First-principles data

compound & system & method & remark & result \\
\hline
amorphous In-Ga-Zn-O (In:Ga:Zn = 2:1:2) & metal with a share of the trapped electrons at an O vacancy holding one H (charge -1; with two electrons trapped on metals) & LAK ΔSCF on r2SCAN geometries & not checked against measurements; a learned potential made the glass; most sites may ionize in a larger cell; some sites aren't minima in HSE06; some sites include a lasting rearrangement of the glass; most sites are probably less stable than at charge +1 & intersite spread in the chemical shift of the Ga 2p photoelectron binding energy (1σ, restricted to the 8 sites where that atom is Ga) 0.14 eV; intersite spread in the chemical shift of the In 3d photoelectron binding energy (1σ, restricted to the 28 sites where that atom is In) 0.22 eV \\
a-GaZnO (Ga:Zn = 2:1) & metal with a share of the trapped electrons at interstitial H (charge -1; with two electrons trapped on metals) & LAK ΔSCF on r2SCAN geometries & not checked against measurements; a learned potential made the glass; some sites aren't minima in HSE06; most sites include a lasting rearrangement of the glass & intersite spread in the chemical shift of the Ga 2p photoelectron binding energy (1σ, restricted to the 39 sites where that atom is Ga) 0.27 eV \\